At the r²SCAN level, HfSn3S5Se3 (space group Pm) (remark: doubtful: it includes the strain energy of another functional's geometry) shows a formation energy of -0.8 eV per atom.
According to GGA-PBEsol, Ga2AlSb3 (space group I-4m2) has a calculated band gap of 0.4 eV.
According to GGA-PBE, SnSi₃CGe₃ (space group Cm) (ε_biax = -2.25% in the (001) plane) (remark: doubtful: the gap is so narrow that the bands may be inverted) has a mean electron effective mass of 0.25 electron masses.
According to MACE-MPA-0 (machine-learned potential), GaRbTe₂ (space group P6₃/mmc) has a lowest optical phonon at the zone centre (negative if imaginary) of 25.15 cm⁻¹.
In the lab, SiC (P63mc) shows a band gap of 3.25 eV (4H, indirect). According to DFT-LDA, 4H-SiC has a calculated band gap of 2.2 eV.
At the RPBE level, rock-salt LaP (space group Fm-3m) (+2.4% biaxial strain in the (001) plane) shows a lowest optical phonon at the zone centre (negative if imaginary) of 115.8 cm⁻¹.
According to GGA-PBEsol, HfSiC₂ (space group P6₃mc) has a mean electron effective mass of 0.31 electron masses.
At the HSEsol level, scheelite-type MoSrO₄ (space group I4₁/a) (under +3% shear between [001] and [110]) shows a calculated band gap of 5.1 eV.